According to DFT-PBEsol, a (1 0 0)-oriented surface of ordered W0.5Mo0.5Si2 (C2/m) (7.8 Å film) has a density of states N(E) averaged over approximately EF ± 0.2 eV of 0.561 states/eV per atom.

According to DFT-PBE, a (11-20)-oriented surface of CoCuNi (P3m1) (5.0 Å film) has a net magnetization of 0.8 μB/atom.

At the DFT-r2SCAN level, the (11-20) surface of MgHg2S3 (P3m1) (8.2 Å film) shows an electron affinity of 4.4 eV.

At the DFT-r2SCAN level, a P substitutional on Se (PSe) (site 5 of 5) in ordered Cd0.2Zn0.8Se (Cm) (1 in 15) shows a unit-cell parameter a of 6.997 Å, a cell length b of 4.042 Å, a c of 16.89 Å, a ⟨d⟩ from the doped site to its 4 NNs of 2.434 Å and a lattice volume change on a per-atom basis of -0.990 %.

According to DFT-r2SCAN, the (11-20) surface of ScNbC2 (R-3m) (4.8 Å film) has a work function φ of 3.8 eV.

According to DFT-PBEsol, CGeMgSe (Pmm2) has an average volume per atom of 18 Å3/atom.

At the DFT (LDA) level, a neutral Al-on-As antisite defect (AlAs) (site 2 of 6) in AlAs6Ga5 (P3m1) (36-atom cell, from the pure elements) (remark: doubtful: it includes the strain energy of another functional's geometry) shows an energy of formation of 2.3 eV.

According to DFT-PBEsol, the (11-20) surface of GaAl4Sb5 (R3m) (8.7 Å film) has a calculated band gap of 0.6 eV. Experiment gives Al0.8Ga0.2Sb (alloy, F-43m) a band gap of 1.49 eV (300 K, cast ingot, p-type 8.6e17 to 2.8e18 cm-3, optical).

At the WC level, a Cd substitutional on Ag (CdAg) (site 2 of 3) in Ag2Br3Li (P2/m) (1 in 8) shows a calculated largest energy gap near the Fermi level of 0.308 eV and a calculated gap between the highest occupied and lowest unoccupied levels of 0.000 eV.

According to HSE06@PBE, a (1 0 0)-oriented surface of rutile GeO2 (P4_2/mnm) (4.5 Å film) has an electron affinity of 5.8 eV.

According to DFT-PBEsol, P substituting for Se (site 2 of 2) in Zn5S2Se2Te (Imm2) (1 in 6) has a unit-cell parameter a of 3.952 Å, a cell length b of 3.915 Å, a c of 28.26 Å, a ⟨d⟩ from the doped site to its 4 NNs of 2.285 Å and a lattice volume change on a per-atom basis of -0.919 %.

According to RPBE, a (1 0 1)-oriented surface of As2Fe2K (I4/mmm) (7.1 Å film) has a work function φ of 3.9 eV.